compound; symmetry; method; remark; K/μ; compressional wave velocity [km s⁻¹]; S-wave velocity VS [km s⁻¹]; mean sound speed [km s⁻¹]; T_Debye [K]; minimal lattice thermal conductivity (k_min) [W/m·K]
orthorhombic IrTiHf; #74; r2SCAN meta-GGA; metallic, and in good metals electrons carry most of the heat; 2.20; 4.80; 2.55; 2.85; 329; 0.83
tetragonal AgCoSc2C; #123; r2SCAN meta-GGA; metallic, and in good metals electrons carry most of the heat; 1.77; 6.14; 3.49; 3.88; 464; 1.2
rhombohedral BiSrBa3O6; #148; r2SCAN meta-GGA; -; 2.13; 4.40; 2.36; 2.64; 297; 0.73
tetragonal IrRh2Ta3; #123; r2SCAN meta-GGA; metallic, and in good metals electrons carry most of the heat; 2.79; 4.89; 2.41; 2.70; 322; 0.86
rhombohedral Ni3CoLa2; #166; r2SCAN meta-GGA; metallic, and in good metals electrons carry most of the heat; 3.91; 3.80; 1.66; 1.87; 220; 0.62
triclinic C8H14O8; #2; r²SCAN+rVV10; -; 1.86; 4.35; 2.44; 2.71; 400; 1.3
tetragonal Ga3Au4Ca2Ge; #115; r2SCAN meta-GGA; metallic, and in good metals electrons carry most of the heat; 4.16; 3.44; 1.47; 1.66; 181; 0.48
ErRh2Ge2; I4/mmm; r2SCAN meta-GGA; metallic, and in good metals electrons carry most of the heat; 2.16; 4.92; 2.63; 2.94; 340; 0.85
CaLa3Zn2; Pmc21; r2SCAN meta-GGA; metallic, and in good metals electrons carry most of the heat; 2.03; 3.18; 1.73; 1.93; 185; 0.38
orthorhombic Zr3C2; #70; r2SCAN meta-GGA; metallic, and in good metals electrons carry most of the heat; 1.45; 7.04; 4.22; 4.67; 554; 1.4
cubic Ga2Sc6ON; #225; r2SCAN meta-GGA; metallic, and in good metals electrons carry most of the heat; 1.34; 7.21; 4.41; 4.87; 570; 1.4
orthorhombic Bi4Ca4Sr3; #71; r²SCAN+rVV10; metallic, and in good metals electrons carry most of the heat; 1.80; 3.29; 1.86; 2.07; 187; 0.36